Simulation summary

Ba2MgPd3As4 in P-4m2 by DFT-r2SCAN → formation enthalpy -0.90 eV per atom
Mg5Pd4Al4 in I4/m by DFT-r2SCAN → second-order elastic constant C11 115 GPa, second-order elastic constant C12 58.6 GPa, second-order elastic constant C13 83.7 GPa, second-order elastic constant C33 97.1 GPa, second-order elastic constant C44 60.3 GPa, second-order elastic constant C66 39.2 GPa
YCrWO6 in P-31c by r²SCAN+U → volume 12.2 Å³/atom
MnSc3O7 in P21 by r²SCAN+U → net magnetic moment μ 0.00 μB/atom
La2CoInSn in P4/mmm by DFT-r2SCAN → La 5d PDOS at E_F (states/eV/La atom) 0.56, La 4f PDOS at E_F (states/eV/La atom) 0.088, Co 3d PDOS at E_F (states/eV/Co atom) 0.26, In 5s PDOS at E_F (states/eV/In atom) 0.066, In 5p PDOS at E_F (states/eV/In atom) 0.27, Sn 5s PDOS at E_F (states/eV/Sn atom) 0.033
NaTlMn2I8 in P-3 by r²SCAN+U+rVV10 → DOS(E_F) (with SOC) 0.62 per eV per atom
LaScCu2Ga2 in P-3m1 by DFT-r2SCAN → ε_1 at 633 nm -0.32, imaginary part of the dielectric function at 633 nm 17
AgPH2S4 in P1 by DFT-r2SCAN → silver 4d occupation number per atom 9.9, Ag 4d-band center vs. VBM (occupied states) -2.65 eV, phosphorus 3p occupation number per atom 2.8, hydrogen 1s occupation number per atom 0.6, H 1s-band center vs. VBM (occupied states) -6.04 eV, sulfur 3p occupation number per atom 4.5
NiRh3Ir3 in P63/m by DFT-r2SCAN → main component V_zz of the EFG tensor at Ni 0.29 ×10²¹ V/m², EFG asymmetry parameter η at the Ni site 0.00, Ni quadrupolar coupling magnitude 1.15 MHz, position of the highest-frequency peak in the nickel NQR spectrum 0.574 MHz, main component V_zz of the EFG tensor at Rh -0.75 ×10²¹ V/m², EFG asymmetry parameter η at the Rh site 0.13
Y2Pd2Zn3 in C2/m by DFT-r2SCAN → second-order elastic constant C46 0.5 GPa
V3O4F2 in P21 by r²SCAN+U → saturation magnetic polarisation J_s 0.61 T
Sr2ZnGa in P21/m by DFT-r2SCAN (remark: metallic, and in good metals electrons carry most of the heat) → K/μ 3.19, speed of sound (longitudinal) 3.18 km/s, v_t 1.49 km/s, average acoustic velocity 1.68 km/s, Debye temperature 159 K, κ_min 0.35 W/(m K)
K2GeO3 in Cmc21 by DFT-r2SCAN → E_hull 15 meV atom⁻¹, atomisation energy per atom 4.27 eV per atom, D_calc 3.05 g/cm^3 [experiment: K2GeO3 (phase not stated): density = 3.4 g/cm³ (294.65 K)]
Ti3Pd12Ag in P4/mmm by DFT-r2SCAN → (ρλ)_max (worst transport axis) 30.2 ×10⁻¹⁶ Ω m²
Ba2LaCo2TaO8 in P2/m by r²SCAN+U → La quadrupolar coupling magnitude 19.0 MHz, position of the highest-frequency peak in the lanthanum NQR spectrum 4.04 MHz, main component V_zz of the EFG tensor at Co -9.35 ×10²¹ V/m², EFG asymmetry parameter η at the Co site 0.17, Co quadrupolar coupling magnitude 94.9 MHz, position of the highest-frequency peak in the cobalt NQR spectrum 20.3 MHz
LiGaBr4 in P21/c by r²SCAN+rVV10 → energy separation between the two highest valence bands 0.00 eV
C6H12MnO14P2 in P-1 by r²SCAN+U+rVV10 → average net Bader charge per Mn atom 1.64 e, average net Bader charge per H atom 0.47 e, average net Bader charge per C atom 0.73 e, average net Bader charge per P atom 3.87 e, average net Bader charge per O atom -1.39 e
LaAgIn in Imm2 by DFT-r2SCAN → main component V_zz of the EFG tensor at Ag 15.7 ×10²¹ V/m², EFG asymmetry parameter η at the Ag site 0.08, main component V_zz of the EFG tensor at In 7.97 ×10²¹ V/m², EFG asymmetry parameter η at the In site 0.14, In quadrupolar coupling magnitude 149 MHz, position of the highest-frequency peak in the indium NQR spectrum 24.7 MHz
ZrPt9Ga2 in P4/mmm by DFT-r2SCAN → imaginary part of the interband dielectric function at 3 eV 19, imaginary part of the interband dielectric function at 5 eV 9.4
La6Fe2Au in Immm by DFT-r2SCAN → g(E_F) 0.84 per eV per atom
Ni6RhIr in P-6m2 by DFT-r2SCAN → (ρλ)_max (worst transport axis) 7.91 ×10⁻¹⁶ Ω m², degree of spin polarization of the current 32 %
RaSrCuO3 in C2/m by DFT-r2SCAN → E_hull 16 meV atom⁻¹, atomisation energy per atom 4.77 eV per atom, D_calc 7.19 g/cm^3, formation energy with SOC -2.157 eV per atom
C9H18N2O3S in P-1 by r²SCAN + SOC → spin splitting ΔE_VB 0.00 meV, linear spin-splitting coefficient for holes 0.00 eV Å, spin splitting Δ_CB 0.00 meV, CB spin-splitting coefficient α 0.00 eV Å
Mo3SCl7 in P3m1 by r²SCAN+U+rVV10 shifted to the HSE06 gap → theoretical absorption edge offset above E_g 0.68 eV, direct-transition absorption onset at α = 10 × 10⁴ cm⁻¹ 3.62 eV, α_dir(589 nm) 0.00 per μm, ideal solar cell efficiency for a 0.5 μm thick absorber with direct absorption only 3.6 %